Simulation summary

Au₆AgSn₈ (R3̄, rhombohedral), (112̄0) face, 8.1 Å slab | DFT (r2SCAN) | work function Φ 4.3 eV
HfVS₂Se₂, Cr substituting for vanadium in a sheet, 1-in-6 replacement | hybrid DFT (HSE06) | work function Φ 6.3 eV